Computed values

[rev-vdW-DF2 on r2SCAN+rVV10 geometries] single Ca adatom on free-standing monolayer h-BN with an H-terminated six-atom ring vacancy (6 rim atoms, one H each) (remark: not checked against measurements): ΔE‡ for passage through the sheet, relative to the landing site = 1.47 eV
[RPBE on r2SCAN+rVV10 geometries] single Re atom on S-deficient freestanding monolayer 1H-MoS2, one S atom removed from the top surface (remark: not checked against measurements; from below, a trap on the path costs more to leave; assumes that the spin changes freely): activation energy for passing through the sheet from above, starting from the landing site = 3.30 eV, penetration barrier from below, relative to the landing site = 0.98 eV
[HSE06+rVV10 on r2SCAN+rVV10 geometries] one V atom on free-standing 1L 1H-MoS2 with a 21.8°-misoriented 5-7 tilt boundary with S-S bonds (remark: not checked against measurements; a trap on the path costs more to leave; leaving the opening costs more): ΔE‡ for passage through the sheet, relative to the landing site = 0.07 eV
[HSE06+rVV10 on r2SCAN+rVV10 geometries] one Ir atom on free-standing monolayer 1H-WS2 with two neighbouring empty S columns (remark: not checked against measurements; leaving the opening costs more): ΔE‡ for passage through the sheet, relative to the landing site = 1.20 eV
[HSE06+rVV10 on r2SCAN+rVV10 geometries] one Al atom on free-standing graphene with a Stone-Wales defect (remark: not checked against measurements): ΔE‡ for passage through the sheet, relative to the landing site = 4.57 eV
[RPBE on r2SCAN+rVV10 geometries] single Ta atom on freestanding 1H-WSe2 monolayer with two adjacent Se vacancies in the top Se layer (remark: not checked against measurements; from below, a trap on the path costs more to leave; assumes that the spin changes freely): activation energy for passing through the sheet from above, starting from the landing site = 4.49 eV, penetration barrier from below, relative to the landing site = 0.01 eV
[r2SCAN+rVV10] Mo adatom on free-standing graphene with a 21.8° tilt grain boundary of pentagon-heptagon pairs (remark: not checked against measurements; assumes that the spin changes freely): ΔE‡ for passage through the sheet, relative to the landing site = 4.69 eV
[RPBE on r2SCAN+rVV10 geometries] one Ni atom on substrate-free monolayer 1H-MoTe2 with one vacant Mo site (remark: not checked against measurements; a trap on the path costs more to leave; assumes that the spin changes freely; this method shows no barrier at that structure): ΔE‡ for passage through the sheet, relative to the landing site = -0.01 eV
[RPBE on r2SCAN+rVV10 geometries] one Mo atom on free-standing monolayer 1T-TiS2 with one S vacancy in the upper face (remark: not checked against measurements; a trap on the path costs more to leave; assumes that the spin changes freely): activation energy for passing through the sheet from above, starting from the landing site = 0.51 eV, penetration barrier from below, relative to the landing site = 1.27 eV
[RPBE on r2SCAN+rVV10 geometries] single Sb atom on suspended single-layer InSe with one V_Se in the top face (remark: not checked against measurements; may not be converged): activation energy for passing through the sheet from above, starting from the landing site = 2.34 eV, penetration barrier from below, relative to the landing site = 0.52 eV
[r2SCAN+rVV10] one Na atom on free-standing monolayer 1H-WSe2 with a vacancy of one W and all its six Se neighbours (remark: not checked against measurements; the empty opening is metastable; leaving the opening costs more): ΔE‡ for passage through the sheet, relative to the landing site = 0.28 eV
[RPBE on r2SCAN+rVV10 geometries] isolated Nb atom on a suspended pristine 1T-HfS2 monolayer (remark: not checked against measurements): ΔE‡ for passage through the sheet, relative to the landing site = 2.81 eV
[HSE06+rVV10 on r2SCAN+rVV10 geometries] one Ru atom on a perfect, vacancy-free 1H-MoTe2 ML sheet (freestanding) (remark: not checked against measurements; a trap on the path costs more to leave): ΔE‡ for passage through the sheet, relative to the landing site = 0.83 eV
[rev-vdW-DF2 on r2SCAN+rVV10 geometries] Ag single atom + V_Se(top) + V_Se(bottom), nearest pair, in free-standing 1T-HfSe2 monolayer (remark: not checked against measurements; the empty opening is metastable; leaving the opening costs more): ΔE‡ for passage through the sheet, relative to the landing site = 1.00 eV
[r2SCAN+rVV10 on rev-vdW-DF2 geometries] one Ga atom on a perfect, vacancy-free 1H-NbS2 ML sheet (freestanding) (remark: not checked against measurements; noisy, as this method makes the sheet falsely magnetic): ΔE‡ for passage through the sheet, relative to the landing site = 4.32 eV
[r2SCAN+rVV10] one Cd atom on free-standing pristine monolayer 1T-HfSe2 (remark: not checked against measurements; may not be converged): ΔE‡ for passage through the sheet, relative to the landing site = 3.87 eV
[HSE06+rVV10 on r2SCAN+rVV10 geometries] one Pt atom on free-standing monolayer 1H-WSe2 with O in place of one Se of the upper face (remark: not checked against measurements): activation energy for passing through the sheet from above, starting from the landing site = 2.16 eV, penetration barrier from below, relative to the landing site = 2.39 eV
[rev-vdW-DF2] one Cr atom on a perfect, vacancy-free 1H-TaS2 ML sheet (freestanding) (remark: not checked against measurements; assumes that the spin changes freely): ΔE‡ for passage through the sheet, relative to the landing site = 2.99 eV
[r2SCAN+rVV10] isolated V atom on substrate-free 1T-SnS2 single layer with a cross-layer S vacancy pair on nearest-neighbour top and bottom sites (remark: not checked against measurements; may not be converged; a trap on the path costs more to leave; assumes that the spin changes freely): ΔE‡ for passage through the sheet, relative to the landing site = 1.17 eV
[HSE06+rVV10 on r2SCAN+rVV10 geometries] single W atom on Te-deficient freestanding monolayer 1H-MoTe2, one Te atom removed from the top surface (remark: not checked against measurements; from below, a trap on the path costs more to leave; assumes that the spin changes freely; this method shows no barrier at that structure): penetration barrier from below, relative to the landing site = -0.21 eV
[HSE06+rVV10 on r2SCAN+rVV10 geometries] isolated Na atom on defective free-standing ML 1T-HfS2 (one V_S, upper S sublayer) (remark: not checked against measurements): activation energy for passing through the sheet from above, starting from the landing site = 3.61 eV, penetration barrier from below, relative to the landing site = 3.41 eV
[r2SCAN+rVV10] single Pt atom on suspended 1H-MoS2 monolayer with three S-column vacancies surrounding a single ring (remark: not checked against measurements; assumes that the spin changes freely; leaving the opening costs more): ΔE‡ for passage through the sheet, relative to the landing site = 0.79 eV
[rev-vdW-DF2 on r2SCAN+rVV10 geometries] isolated Mo atom on defective free-standing ML 1T-ZrS2 (one V_S, upper S sublayer) (remark: not checked against measurements; the top is a crossing of two electronic states; assumes that the spin changes freely): activation energy for passing through the sheet from above, starting from the landing site = 1.60 eV, penetration barrier from below, relative to the landing site = 2.27 eV
[rev-vdW-DF2 on r2SCAN+rVV10 geometries] Pd adatom on pristine freestanding monolayer h-BN (remark: not checked against measurements): ΔE‡ for passage through the sheet, relative to the landing site = 6.71 eV